Computed values

Formula	Symmetry	Case	Theory	a-axis lattice thermal conductivity of a single 100 nm grain [W/mK]	Lattice thermal conductivity along the b axis within a single 100 nm grain [W/mK]	Grain-interior phonon thermal conductivity parallel to c at 100 nm grain size [W/mK]
Yb₂O₂(CN₂)	#164	at 300 K	DFT (r2SCAN)	7.2	7.2	3.4
Ba2Cu2GaF12	P-1	at 300 K	DFT (r2SCAN)	1.6	1.4	1.4
CdBeS₂	#122	at 600 K	DFT (r2SCAN)	2.3	2.3	1.8
CoIn2TeO8	Cmmm	at 600 K	r²SCAN+U	4.7	3.4	4.3